First-principles data

Q: What does PBEsol on HSE06 geometries give for Hf-site Ti neighboring Hf-site Sc in HfO2 (Pca21, no. 29) (charge 0, spin 1/2, about C1 symmetry, nucleus: O with 1 Ti at 2.03 Å, 1 Hf at 2.30 Å and 1 Sc at 2.38 Å, with the most spin) (remark: a lower, rearranged state exists; the electron may be partly the host's own)?
A: The ¹⁷O A_iso is -24.0 MHz, the A_dip(¹⁷O) (A∥ = A_iso + 2A_dip) is -86.6 MHz, the ¹⁷O quadrupole coupling constant is -8.30 MHz and the integrated spin magnetization in the atom's Voronoi volume is 0.588 electrons.

Task: estimate the r2SCAN on HSE06 geometries result for Zr-site Ti neighboring Zr-site Ga in monoclinic ZrO2 (P21/c, no. 14) (charge 0, spin 1/2, about C1 symmetry, nucleus: O with 1 Ti at 1.96 Å and 1 Zr at 2.15 Å, with the most spin) (remark: a lower, rearranged state exists; in a test radical the isotropic part was over 25% off the all-electron value).
Answer: ¹⁷O A_iso -94.0 MHz and A_dip(¹⁷O) (A∥ = A_iso + 2A_dip) -116 MHz

Task: estimate the PBEsol on HSE06 geometries result for Al-site Ge neighboring Al-site C in α-Al2O3 (R-3c, no. 167) (charge +1, spin 1/2, about C3 symmetry, nucleus: O with 1 C at 1.39 Å and 3 Al at 1.97 to 2.16 Å, 1.39 Å from the atom with the most spin, mean of 3 alike).
Answer: ¹⁷O A_iso -11.0 MHz, A_dip(¹⁷O) (A∥ = A_iso + 2A_dip) -13.4 MHz, ¹⁷O quadrupole coupling constant -8.51 MHz and integrated spin magnetization in the atom's Voronoi volume 0.074 electrons